Within DFT (r2SCAN), a Ga atom (bonded to 4 O; 3.19 Å from the defect) at an O vacancy (charge +2; the missing O was bonded to 1 Ga and 3 Zn; nearest metals Zn at 1.8 Å, Zn at 2.3 Å, Zn at 2.3 Å, Ga at 2.3 Å and Ga at 3.2 Å) in In-Ga-Zn oxide (amorphous, 1:1:4 metal atomic ratio) (remark: not checked against measurements; a learned potential made the glass; includes a lasting rearrangement of the glass; without the cell's charged background, about 0.2 eV higher per unit of positive charge; with the core hole its sign may differ) is found to have an initial-state ΔBE(Ga 1s) vs. the Ga mean in the defect-free film of -0.28 eV and a Ga 1s binding energy shift without final-state effects, relative to the same atom in the absence of the defect of -0.34 eV.

Within hybrid DFT (HSE06), oxygen vacancy near the a-Al₂O₃/a-SiO₂ interface (a-Al₂O₃ side, 5.4 Å from interface 2, site with 2 Al nearest neighbors) (remark: one site in one model) is found to have a net spin magnetic moment in charge state +1 of 1 μ_B, a smallest Al-Al interatomic distance across the vacant site (charge state +1) of 2.99 Å and a highest Hirshfeld atomic spin density, on Al, q = +1 of 0.42 μ_B.